Simulation summary

Mo4NiNb (Cmmm) / SevenNet-0 (machine-learned potential) / formation energy: -0.07 eV/atom
Al2Ti (I4_1/amd) / LAK / density of states within about 0.4 eV of the Fermi level: 0.397 states/eV per atom